| Compound | Functional | Remark | Result |
|---|---|---|---|
| amorphous Hf₀.₆₁Al₀.₃₉O₁.₂₂₅N₀.₃₈₇ | r²SCAN+rVV10 | a learned potential made the glass | density 7.633 g/cm³; Young's modulus 160 GPa; mean coordination of the cations 5.39; mean bond length 2.030 Å; formation energy -3.01 eV/atom |
| Fe₆₄Nb₂₀Co₁₆ glass | DFT-r2SCAN | a learned potential made the glass | density 8.156 g/cm³; mean coordination 12.7; mean bond length 2.660 Å; formation energy 0.110 eV/atom |
| amorphous 59.8In₂O₃-11.1Ga₂O₃-20.5SnO₂-8.5WO₃ (mol%) | r²SCAN+rVV10 | a learned potential made the glass | density 6.734 g/cm³; Young's modulus 108 GPa; mean coordination of the cations 5.51; mean bond length 2.105 Å; formation energy -1.85 eV/atom |
| amorphous 82.1SiO₂-12.6ZrO₂-5.3Y₂O₃ (mol%) | r²SCAN+rVV10 | a learned potential made the glass | density 2.879 g/cm³; Young's modulus 67.9 GPa; mean coordination of the cations 4.35; mean bond length 1.776 Å; formation energy -3.11 eV/atom |
| amorphous Sb₂₉Ge₆Se₆₅ | r²SCAN+rVV10 | a learned potential made the glass | density 4.964 g/cm³; Young's modulus 18.5 GPa; mean coordination 2.57; mean bond length 2.580 Å; formation energy -0.165 eV/atom |
| amorphous As₁₈Si₁₂Ge₇S₆₃ | a learned potential | - | density 2.347 g/cm³; number density 33.54 atoms/nm³; mean coordination 2.567 |
| amorphous Ge₃₁Te₃₆Se₃₃ | r²SCAN+rVV10 | a learned potential made the glass | density 4.847 g/cm³; Young's modulus 19.4 GPa; mean coordination 2.65; mean bond length 2.524 Å; formation energy -0.0678 eV/atom |
| amorphous Ta80La20 oxide | r²SCAN+rVV10 | a learned potential made the glass | density 7.502 g/cm³; Young's modulus 90.3 GPa; mean coordination of the cations 6.11; mean bond length 2.105 Å; formation energy -3.19 eV/atom |
| amorphous 36.1Al₂O₃-47.6SiO₂-16.3ZnO (mol%) | r²SCAN+rVV10 | a learned potential made the glass | density 3.029 g/cm³; Young's modulus 103 GPa; mean coordination of the cations 4.28; mean bond length 1.770 Å; formation energy -2.95 eV/atom |
| amorphous 35.9In₂O₃-47.3ZnO-16.8Ga₂O₃ (mol%) | r²SCAN+rVV10 | a learned potential made the glass | density 6.171 g/cm³; Young's modulus 106 GPa; mean coordination of the cations 4.95; mean bond length 2.060 Å; formation energy -1.76 eV/atom |
| amorphous Si₀.₄Zr₀.₃₂Y₀.₂₈O₀.₇₆₂N₀.₇₃₂ | r²SCAN+rVV10 | a learned potential made the glass | density 4.490 g/cm³; Young's modulus 130 GPa; mean coordination of the cations 5.24; mean bond length 2.087 Å; formation energy -2.48 eV/atom |
| amorphous Si₀.₇Al₀.₃O₀.₄₅₇N₀.₉₂₈ | r²SCAN+rVV10 | a learned potential made the glass | density 2.951 g/cm³; Young's modulus 200 GPa; mean coordination of the cations 4.04; mean bond length 1.755 Å; formation energy -1.71 eV/atom |
| amorphous As₂₉Ge₂₉Se₄₂ | r²SCAN+rVV10 | a learned potential made the glass | density 4.585 g/cm³; Young's modulus 25.2 GPa; mean coordination 2.86; mean bond length 2.438 Å; formation energy -0.0726 eV/atom |
| Co₆₅B₁₅Hf₁₄Cr₆ glass | DFT-r2SCAN | a learned potential made the glass | density 9.799 g/cm³; mean coordination 12.1; mean bond length 2.530 Å; formation energy -0.0609 eV/atom |
| Co₇₅B₂₀Nb₅ glass | DFT-r2SCAN | a learned potential made the glass | density 8.401 g/cm³; mean coordination 12.2; mean bond length 2.426 Å; formation energy 0.0137 eV/atom |
| amorphous 51.4ZrO₂-11.7La₂O₃-19SiO₂-17.9BaO (mol%) | r²SCAN+rVV10 | a learned potential made the glass | density 5.066 g/cm³; Young's modulus 79.6 GPa; mean coordination of the cations 6.16; mean bond length 2.296 Å; formation energy -3.52 eV/atom |
| amorphous 46.7SiO₂-42.2MgO-11.1Ta₂O₅ (mol%) | a learned potential | - | density 3.873 g/cm³; number density 74.85 atoms/nm³; mean coordination of the cations 4.645 |
| amorphous Hf53Zr47 oxide | r²SCAN+rVV10 | a learned potential made the glass | density 7.594 g/cm³; Young's modulus 144 GPa; mean coordination of the cations 6.47; mean bond length 2.113 Å; formation energy -3.70 eV/atom |
| Co₅₆Fe₂₈B₁₆ glass | DFT-r2SCAN | a learned potential made the glass | density 8.109 g/cm³; mean coordination 12.4; mean bond length 2.456 Å; formation energy 0.0222 eV/atom |
| amorphous Si₀.₇₈Mg₀.₂₂O₁.₀₄₃N₀.₄₉₁ | a learned potential | - | density 2.655 g/cm³; number density 79.74 atoms/nm³; mean coordination of the cations 4.15 |
| amorphous 50.4Ta₂O₅-23.5Sc₂O₃-26.1HfO₂ (mol%) | r²SCAN+rVV10 | a learned potential made the glass | density 7.232 g/cm³; Young's modulus 110 GPa; mean coordination of the cations 6.02; mean bond length 2.035 Å; formation energy -3.31 eV/atom |
| amorphous Si₀.₆₈Sr₀.₃₂O₀.₄₀₁N₀.₈₅₃ | r²SCAN+rVV10 | a learned potential made the glass | density 3.528 g/cm³; Young's modulus 119 GPa; mean coordination of the cations 4.87; mean bond length 2.141 Å; formation energy -1.82 eV/atom |
| amorphous Ge₃₀Sb₂₂Te₃₄.₆S₁₃.₄ | a learned potential | - | density 5.271 g/cm³; number density 32.73 atoms/nm³; mean coordination 3.038 |
| amorphous 74.6HfO₂-13Al₂O₃-12.4MgO (mol%) | r²SCAN+rVV10 | a learned potential made the glass | density 7.918 g/cm³; Young's modulus 156 GPa; mean coordination of the cations 5.87; mean bond length 2.047 Å; formation energy -3.56 eV/atom |